Calculated properties

Calculations on SrIr₂O₆ in P3̄1m, No. 162 with GGA-PBEsol (remark: doubtful) yield a volume per atom of 14 A^3/atom.